PBEsol gives MnBi in P6_3/mmc (at 4.5 gigapascals) a maximum local spin moment of 3.122 μ_B. In experiments on MnBi (low-temperature phase, NiAs type, P63/mmc) at ambient pressure, the ordered moment is 4 μB (for Mn, 10 K, neutron diffraction). PBE+U gives KNiMo2O8 in P-3m1 a maximum local spin moment of 1.720 μ_B. LDA predicts that Co5O8 in F-43m has a maximum local spin moment of 2.505 μ_B. PBE predicts that Ba3MnAg10 in Immm has a maximum local spin moment of 4.040 μ_B. PBE+U gives LiSbMn2O6 in P4mm a maximum local spin moment of 3.190 μ_B. PBE predicts that Bi2FeAlO6 in R3 has a maximum local spin moment of 3.931 μ_B. PBEsol predicts that Pb2MnS3 in C2/m (-0.8% (100) biaxial strain) has a maximum local spin moment of 4.146 μ_B, a ΔE vs. the undeformed cell of 0.811 meV per atom and a ⟨σ_∥⟩ (tension positive) of -0.724 GPa. WC predicts that KGdSn2O6 in P4/mmm has a maximum local spin moment of 7.010 μ_B.